Calculated properties

formula & space group & system & theory & remark & configuration coordinate displacement ΔQ for the +1/0 transition [amu^½ Å] & ΔR$_{max}$ between charge states +1 and 0 [Å] \\
\hline
4H-SiC & P63mc & N on C's site next to O on C's site, on the hexagonal site of C and the quasi-cubic site of C, net spin 0 μB at charge +1 and 1 μB at charge 0, in a metastable form at charge +1 & HSE06 hybrid DFT & one charge is never the lowest (negative U) & 2.93 & 0.59 \\